## C13H15ClO (P-1)
r²SCAN+rVV10 results
distance to the next valence band: 0.00 eV

## ordered Rb0.5K0.25Na0.25I (P2/m)
r²SCAN+rVV10 results
mean Bader charge (Rb): 0.82 e
mean Bader charge (K): 0.82 e
mean Bader charge (Na): 0.88 e
mean Bader charge (I): -0.83 e

## ammonium hexachloropalladate(IV) (P2_1/c)
r²SCAN+rVV10 results
bulk modulus: 20 GPa

## La5Ir3In2 (I2_13)
r2SCAN results
interband ε2 (0.5 eV): 83
interband ε2 (0.75 eV): 37
interband ε2 (1 eV): 21
interband ε2 (1.25 eV): 18
interband ε2 (1.5 eV): 18
interband ε2 (2 eV): 15

## Ca2Pd3AuIn2 (P3m1)
r2SCAN results
permittivity at 633 nm (ε1): -8.0
permittivity at 633 nm (ε2): 7.9

## K2Si2O5 (Cc)
HSE06 results
calculated band gap: 6.2 eV

## Sr2Co2P2N (C2/m)
r2SCAN results
mean Bader basin volume (Sr): 17.7 Å³
mean Bader basin volume (Co): 12.1 Å³
mean Bader basin volume (P): 24.3 Å³
mean Bader basin volume (N): 13.7 Å³

## Ba2Ru2Ga5 (P4/mmm)
r2SCAN results
states at the Fermi level: 0.25 per eV per atom